DFT results

wurtzite InN in P63mc, C on N's site, with chemical potentials relative to the elements of 0 eV for C and -0.2 eV for N; r2SCAN with HSE06 band edges (remark: an unsure finite-size correction; not checked against measurements); formation energy with Fermi level at valence band top (charge 0) 3.19 eV; formation energy with Fermi level at valence band top (charge -1) 3.91 eV; formation energy with Fermi level in mid gap 3.19 eV